We ran LDA on rescaled PBEsol geometries on the step edge parallel to [11̄0] between (110) terraces of tantalum metal (Im3̄m) (1 ML high, unreconstructed) (remark: not checked against measurements; not resolved from the numerical error) and found that its prefactor A of the repulsive energy per unit length A/w² between steps a distance w apart is 10 meV Å. We ran r2SCAN+rVV10 on rescaled PBEsol geometries on the step along [1-11] on the (110) surface of Mo (Im-3m) (unreconstructed, one layer high) (remark: not checked against measurements; not resolved from the numerical error) and found that its prefactor A of the repulsive energy per unit length A/w² between steps a distance w apart is -165 meV Å.